Computed values

crystal & system & method & remark & energy of the crystal that it was cut from relative to the bulk monoclinic (P21/c) phase [meV per cation] \\
\hline
free-standing HfO2 slab (parent phase: non-polar orthorhombic Pbcn, orientation: (111), cation layers: 5) & hkl in the 4.9 × 5.7 × 5.2 Å cell setting, NH-for-O substitution at 2 per 48 Å² on each face & PBEsol on r2SCAN+rVV10 geometries & not checked against measurements & 133.1 \\
substrate-free Hf0.5Zr0.5O2 film with a thickness of 8 cation layers, cut parallel to the (011) plane of the polar Pca21 crystal & polar axis c, Hf and Zr in alternate planes, with 1 × (O²⁻ added on the positive face and O²⁻ taken off on the negative face) per 37 Å² cell & PBEsol on r2SCAN+rVV10 geometries & not checked against measurements & 55.2 \\
freestanding (111)-oriented film of cubic ZrO2 (P-43m, 5 cation layers thick) & O → 2 F substitution, 2 per 45 Å² on each side & r2SCAN on r2SCAN+rVV10 geometries & not checked against measurements & 112.2 \\